Task: estimate the rMS-RPBEl result for a neutral P vacancy (next to 1 Al and 3 Ga) in Ga5AlN4P2 [P3] (36-atom cell, from the pure elements) (remark: doubtful: it includes the strain energy of another functional's geometry).
Answer: formation enthalpy 2.23 eV

Task: estimate the HSE06 result for a neutral S vacancy in Ag1 S2 Y1 [P-42_1m] (vs. pure elements, 32 atoms/cell) (remark: doubtful: it includes the strain energy of another functional's geometry).
Answer: formation enthalpy 3.22 eV

Task: estimate the PBEsol result for the neutral H interstitial in Au4 V1 [Fmmm] (30-atom supercell, V-rich conditions).
Answer: formation enthalpy 0.76 eV

Q: What does HSE06 give for the neutral Ti self-interstitial in As3 Ti4 [I-43d] (28-atom supercell, As-rich conditions) (remark: doubtful: it includes the strain energy of another functional's geometry)?
A: The formation enthalpy is 4.57 eV.

Q: What does PET-OMat-S (machine-learned potential) give for a neutral Fe vacancy in Fe1 Pt3 [I4/mmm] (32-atom supercell, Fe-rich conditions)?
A: The formation enthalpy is 1.60 eV.

Task: estimate the r2SCAN result for a neutral Co-on-Sc antisite in Co1 P1 Sc1 [P31m] (vs. pure elements, 27 atoms/cell).
Answer: formation enthalpy 2.89 eV

Task: estimate the r2SCAN+D3(BJ)-ATM result for a neutral Sn vacancy in Al1 Au2 Ba1 Sn1 [P4/nmm] (vs. pure elements, 30 atoms/cell).
Answer: formation enthalpy 0.82 eV

Task: estimate the HSE06 result for a neutral N vacancy (4-fold site) in SrHf2N3 [Immm] (30-atom cell, from the pure elements) (remark: doubtful: it includes the strain energy of another functional's geometry).
Answer: formation enthalpy 3.95 eV